DFT results

Within r²SCAN+D3(BJ), monoclinic BaSr3Ca2O6 (space group C2/m, #12) (remark: doubtful) is found to have a hole eff. mass (directional harmonic avg.) of 0.847 m₀.